Pca2_1 HfO₂ (100) slab in vacuum (6 cation layers), polar axis along c, under +3% biaxial strain, clean surfaces; HSE06 on r²SCAN+rVV10 geometries (remark: this method missed its lab check; it may have no barrier to the lower form; only metastable; the k-mesh can miss a band edge); ionisation energy (from the bulk band edge, mean of both faces): 8.47 eV
Pca2_1 Hf₀.₅Zr₀.₅O₂ (111) slab in vacuum (5 cation layers), polar c axis, layer-by-layer Hf/Zr ordering, 2 adsorbed H₂O per face per 45 Å² surface unit cell; r²SCAN+rVV10 (remark: not checked against measurements; sensitive to the arrangement of H; the k-mesh can miss a band edge); ionisation energy (polarization's positive face): 5.71 eV; ionisation energy (polarization's negative face): 7.14 eV; electron affinity (polarization's positive face): 2.33 eV; electron affinity (polarization's negative face): 3.76 eV; calculated band gap (counting any surface states): 3.38 eV
free-standing ZrO₂ slab (parent phase: tetragonal P42/nmc, orientation: (110), cation layers: 8), H₂O adsorbed on both surfaces at 2 per 26 Å² each, indexed to lattice parameters 3.6, 3.6 and 5.2 Å; HSE06 on r²SCAN+rVV10 geometries (remark: this method missed its lab check; sensitive to the arrangement of H; the k-mesh can miss a band edge); ionisation energy (from the bulk band edge, mean of both faces): 6.80 eV